First-principles data

[r²SCAN] hexagonal ZrSc2S3 [P6_3/mmc, #194]: interband ε2 (0.5 eV) = 84, interband ε2 (0.75 eV) = 51, interband ε2 (1 eV) = 50, interband ε2 (1.25 eV) = 32, interband ε2 (1.5 eV) = 20, interband ε2 (2 eV) = 9.2
[r²SCAN] orthorhombic Ga3Nb12Si [Pmmm, #47]: interband ε2 (0.5 eV) = 117, interband ε2 (0.75 eV) = 56, interband ε2 (1 eV) = 32, interband ε2 (1.25 eV) = 33, interband ε2 (1.5 eV) = 31, interband ε2 (2 eV) = 27
[r²SCAN] La3Rh4In7 [C2/m]: interband ε2 (0.5 eV) = 75, interband ε2 (0.75 eV) = 52, interband ε2 (1 eV) = 38, interband ε2 (1.25 eV) = 33, interband ε2 (1.5 eV) = 26, interband ε2 (2 eV) = 19
[r²SCAN] Ca4CuIn12 [Im-3m]: interband ε2 (3 eV) = 6.6, interband ε2 (5 eV) = 4.9
[r²SCAN] Y2Au3Zn [Fmmm]: interband ε2 (0.5 eV) = 68, interband ε2 (0.75 eV) = 53, interband ε2 (1 eV) = 36, interband ε2 (1.25 eV) = 22, interband ε2 (1.5 eV) = 15, interband ε2 (2 eV) = 11
[r²SCAN] monoclinic MgY2La8 [C2/m, #12]: interband ε2 (0.5 eV) = 105, interband ε2 (0.75 eV) = 68, interband ε2 (1 eV) = 48, interband ε2 (1.25 eV) = 37, interband ε2 (1.5 eV) = 29, interband ε2 (2 eV) = 20
[r²SCAN] ZrTi [Amm2]: interband ε2 (3 eV) = 16, interband ε2 (5 eV) = 7.7
[r²SCAN] Ti2TaPtN [P4/mmm]: interband ε2 (0.5 eV) = 37, interband ε2 (0.75 eV) = 42, interband ε2 (1 eV) = 37, interband ε2 (1.25 eV) = 30, interband ε2 (1.5 eV) = 26, interband ε2 (2 eV) = 23
[r²SCAN] tetragonal Al5Ta4 [I4/mmm, #139]: interband ε2 (3 eV) = 21, interband ε2 (5 eV) = 14
[r²SCAN] LaCuZn [P-62m]: interband ε2 (0.5 eV) = 120, interband ε2 (0.75 eV) = 63, interband ε2 (1 eV) = 40, interband ε2 (1.25 eV) = 29, interband ε2 (1.5 eV) = 20, interband ε2 (2 eV) = 20
[r²SCAN] orthorhombic PdLa2Si3 [Imm2, #44]: interband ε2 (0.5 eV) = 26, interband ε2 (0.75 eV) = 24, interband ε2 (1 eV) = 26, interband ε2 (1.25 eV) = 27, interband ε2 (1.5 eV) = 22, interband ε2 (2 eV) = 17
[r²SCAN] BaCaPd2As2 [P-3m1]: interband ε2 (0.5 eV) = 5.7, interband ε2 (0.75 eV) = 12, interband ε2 (1 eV) = 20, interband ε2 (1.25 eV) = 5.0, interband ε2 (1.5 eV) = 5.2, interband ε2 (2 eV) = 6.9
[r²SCAN] orthorhombic GaZnAg2Ca [Imm2, #44]: interband ε2 (0.5 eV) = 63, interband ε2 (0.75 eV) = 51, interband ε2 (1 eV) = 28, interband ε2 (1.25 eV) = 20, interband ε2 (1.5 eV) = 26, interband ε2 (2 eV) = 15
[r²SCAN] monoclinic BiZnPd6Ba2 [C2/m, #12]: interband ε2 (3 eV) = 9.1, interband ε2 (5 eV) = 4.3
[r²SCAN] orthorhombic Al2GaAuLa [Imm2, #44]: interband ε2 (3 eV) = 17, interband ε2 (5 eV) = 7.5
[r²SCAN] cubic NiSrGe [P2_13, #198]: interband ε2 (3 eV) = 5.9, interband ε2 (5 eV) = 4.9